First-principles data

| Crystal | Case | Functional | Remark | Result |
|---|---|---|---|---|
| bare Cu(110) | ordered monolayer of the carboxylic acid C5H10O2 (R-COOH → RCOO* + ½ H2, R = butyl), 5.58 molecules per nm², 1 per cell | r2SCAN+rVV10 on rev-vdW-DF2 geometries | this kind of calculation missed its lab check; such changes were mostly too negative; a thicker slab binds a little more weakly | work function difference (coated minus uncoated) -0.11 eV |
| bare AlN(10-10) | ordered monolayer of the thiol C6H6S (R-SH → RS* + H*, R = phenyl, H* on a surface anion), 3.24 molecules per nm², 1 per cell | optB88-vdW on rev-vdW-DF2 geometries | this kind of calculation missed its lab check; such changes were mostly too negative | work function shift ΔΦ on coating (vacuum-level step, excluding band bending) -0.45 eV |
| bare tetragonal W₂N(001), of the β-Mo₂N type | ordered monolayer of the phosphonic acid C12H27O3P (R-PO(OH)2 → RPO3H* + ½ H2, R = dodecyl), molecular coverage 3.64 nm⁻², 2 per periodic cell | r2SCAN+rVV10 on rev-vdW-DF2 geometries | this kind of calculation missed its lab check; such changes were mostly too negative | work function difference (coated minus uncoated) -1.88 eV |
| clean β-Ga₂O₃(010) | ordered monolayer of the thiol C12H26S (R-SH → RS* + H*, R = dodecyl, H* on a surface anion), molecular coverage 1.46 nm⁻², 1 per periodic cell | r2SCAN+rVV10 on rev-vdW-DF2 geometries | this kind of calculation missed its lab check; such changes were mostly too negative | work function shift ΔΦ on coating (vacuum-level step, excluding band bending) -1.34 eV |
| bare (110)-oriented tantalum surface | ordered monolayer of the phosphonic acid C8H19O3P (R-PO(OH)2 → RPO3* + H2, R = octyl), molecular coverage 3.72 nm⁻², 2 per periodic cell | BEEF-vdW on rev-vdW-DF2 geometries | this kind of calculation missed its lab check; such changes were mostly too negative | work function difference (coated minus uncoated) -2.27 eV |
| bare Au(111) | ordered monolayer of the phosphonic acid C12H24F3O3P (R-PO(OH)2 → RPO3H* + ½ H2, R = 12,12,12-trifluorododecyl), 3.43 molecules per nm², 1 per cell | BEEF-vdW on rev-vdW-DF2 geometries | this kind of calculation missed its lab check; such changes were mostly too negative; without the herringbone reconstruction | work function difference (coated minus uncoated) 0.17 eV |
| clean α-Al₂O₃(0001) surface | ordered monolayer of the phosphonic acid C7H9O3P (R-PO(OH)2 → RPO3H* + H*, R = benzyl, H* on a surface anion), molecular coverage 5.11 nm⁻², 2 per periodic cell | optB88-vdW on rev-vdW-DF2 geometries | this kind of calculation missed its lab check; such changes were mostly too negative; protons moved, so the layer isn't quite the equation's product; the molecules pull a cation off the surface, and may etch it | work function shift ΔΦ on coating (vacuum-level step, excluding band bending) -0.79 eV |
| bare RuAl(110) surface | ordered monolayer of the carboxylic acid C7H6O2 (R-COOH → RCOO* + ½ H2, R = phenyl), molecular coverage 3.19 nm⁻², 2 per periodic cell | optB88-vdW on rev-vdW-DF2 geometries | this kind of calculation missed its lab check; r2SCAN+rVV10's magnetism here may be an artefact; such changes were mostly too negative; noisy by about 0.05 eV; a carboxylate has bent over, and binds through its carbon too; a ring has leant over, and binds through its carbons | work function difference (coated minus uncoated) -1.09 eV |
| bare tetragonal SrTiO3(001), SrO-ended | ordered monolayer of the carboxylic acid C5H10O2 (R-COOH → RCOO* + H*, R = butyl, H* on a surface anion), molecular coverage 4.95 nm⁻², 3 per periodic cell | BEEF-vdW on rev-vdW-DF2 geometries | this kind of calculation missed its lab check; such changes were mostly too negative | work function shift ΔΦ on coating (vacuum-level step, excluding band bending) 1.91 eV |
| rutile TiO₂, clean (110) surface | ordered monolayer of the sulfonic acid C8H18O3S (R-SO3H → RSO3* + H*, R = octyl, H* on a surface anion), molecular coverage 3.49 nm⁻², 2 per periodic cell | r2SCAN+rVV10 on rev-vdW-DF2 geometries | this kind of calculation missed its lab check; sensitive to the slab's thickness; such changes were mostly too negative | work function shift ΔΦ on coating (vacuum-level step, excluding band bending) -0.56 eV |
| bare Pd(111) | ordered monolayer of the thiol C10H5F17S (R-SH → RS* + ½ H2, R = 1H,1H,2H,2H-perfluorodecyl), 3.05 molecules per nm², 1 per cell | r2SCAN+rVV10 on rev-vdW-DF2 geometries | this kind of calculation missed its lab check; r2SCAN+rVV10's magnetism here may be an artefact; such changes were mostly too negative | work function difference (coated minus uncoated) 0.12 eV |
| bare rutile GeO2(110) | ordered monolayer of the carboxylic acid C11H5F17O2 (R-COOH → RCOO* + H*, R = 1H,1H,2H,2H-perfluorodecyl, H* on a surface anion), 3.74 molecules per nm², 2 per cell | BEEF-vdW on rev-vdW-DF2 geometries | this kind of calculation missed its lab check; sensitive to the slab's thickness; such changes were mostly too negative | work function shift ΔΦ on coating (vacuum-level step, excluding band bending) -0.37 eV |
| bare CoSi2(111), ending in a Si-Co-Si trilayer | ordered monolayer of the phosphonic acid C6H7O3P (R-PO(OH)2 → RPO3H* + ½ H2, R = phenyl), molecular coverage 4.1 nm⁻², 2 per periodic cell | r2SCAN+rVV10 on rev-vdW-DF2 geometries | this kind of calculation missed its lab check; such changes were mostly too negative; a proton has passed between the heads, so the equation gives their average form; includes a rearrangement of the surface | work function difference (coated minus uncoated) -3.02 eV |
| bare NiAl(110) surface | ordered monolayer of the thiol C12H26S (R-SH → RS* + ½ H2, R = dodecyl), molecular coverage 3.46 nm⁻², 2 per periodic cell | r2SCAN+rVV10 on rev-vdW-DF2 geometries | this kind of calculation missed its lab check; such changes were mostly too negative | work function difference (coated minus uncoated) -1.17 eV |
| bare (111)-oriented platinum surface | ordered monolayer of the phosphonic acid C11H25O4P (R-PO(OH)2 → RPO3H* + ½ H2, R = 11-hydroxyundecyl), molecular coverage 5 nm⁻², 1 per periodic cell | BEEF-vdW on rev-vdW-DF2 geometries | this kind of calculation missed its lab check; such changes were mostly too negative; includes a rearrangement of the surface | work function difference (coated minus uncoated) -1.74 eV |
| bare Ru(10-10) | ordered monolayer of the phosphonic acid C8H19O3P (R-PO(OH)2 → RPO3H* + ½ H2, R = octyl), 3.49 molecules per nm², 2 per cell | r2SCAN+rVV10 on rev-vdW-DF2 geometries | this kind of calculation missed its lab check; such changes were mostly too negative | work function difference (coated minus uncoated) -1.20 eV |
| bare TiN(100) | ordered monolayer of the carboxylic acid C7HF5O2 (R-COOH → RCOO* + ½ H2, R = pentafluorophenyl), 2.8 molecules per nm², 1 per cell | rev-vdW-DF2 | this kind of calculation missed its lab check; such changes were mostly too negative | work function difference (coated minus uncoated) 1.14 eV |
| (001) face of bare monoclinic ZrO₂ | ordered monolayer of the alcohol C10H5F17O (R-OH → RO* + H*, R = 1H,1H,2H,2H-perfluorodecyl, H* on a surface anion), molecular coverage 3.73 nm⁻², 1 per periodic cell | optB88-vdW on rev-vdW-DF2 geometries | this kind of calculation missed its lab check; such changes were mostly too negative; the surface may rebuild to a lower form | work function shift ΔΦ on coating (vacuum-level step, excluding band bending) 0.71 eV |
| bare (0001)-oriented cobalt surface | ordered monolayer of the thiol C11H25NS (R-SH → RS* + ½ H2, R = 11-aminoundecyl), molecular coverage 4.76 nm⁻², 1 per periodic cell | optB88-vdW on rev-vdW-DF2 geometries | this kind of calculation missed its lab check; such changes were mostly too negative; noisy by about 0.05 eV | work function difference (coated minus uncoated) -1.79 eV |
| 4H-SiC(0001) slab whose top Si atoms each carry one OH | ordered monolayer of the aminosilane C15H36N2Si (O-H* + R-SiMe2(NMe2) → O-SiMe2R* + HNMe2, R = 11-aminoundecyl), molecular coverage 3.05 nm⁻², 1 per periodic cell | r2SCAN+rVV10 on rev-vdW-DF2 geometries | this kind of calculation missed its lab check; on the hexagonally stacked one of this polytype's two terraces; such changes were mostly too negative; the uncoated slab has two close forms, which differ in work function | work function shift ΔΦ on coating (vacuum-level step, excluding band bending) -0.57 eV |
| bare (0001)-oriented titanium surface | ordered monolayer of the amine C8H19N (R-NH2 → RNH2*, R = octyl), molecular coverage 5.39 nm⁻², 2 per periodic cell | BEEF-vdW on rev-vdW-DF2 geometries | this kind of calculation missed its lab check; r2SCAN+rVV10's magnetism here may be an artefact; such changes were mostly too negative; without spin, though the layer may be magnetic; its size may be too small, as electrons may leak into the layer | work function difference (coated minus uncoated) -2.65 eV |
| bare MgO(100) surface | ordered monolayer of the sulfonic acid C4H10O3S (R-SO3H → RSO3* + H*, R = butyl, H* on a surface anion), molecular coverage 3.25 nm⁻², 2 per periodic cell | r2SCAN+rVV10 on rev-vdW-DF2 geometries | this kind of calculation missed its lab check; such changes were mostly too negative | work function shift ΔΦ on coating (vacuum-level step, excluding band bending) 1.40 eV |
| bare WC(0001), ending in W | ordered monolayer of the amine C12H27N (R-NH2 → RNH2*, R = dodecyl), molecular coverage 3.9 nm⁻², 2 per periodic cell | BEEF-vdW on rev-vdW-DF2 geometries | this kind of calculation missed its lab check; such changes were mostly too negative | work function difference (coated minus uncoated) -2.54 eV |
| bare ZrN(100) surface | ordered monolayer of the thiol C18H38S (R-SH → RS* + ½ H2, R = octadecyl), molecular coverage 3.18 nm⁻², 1 per periodic cell | rev-vdW-DF2 | this kind of calculation missed its lab check; such changes were mostly too negative | work function difference (coated minus uncoated) 0.83 eV |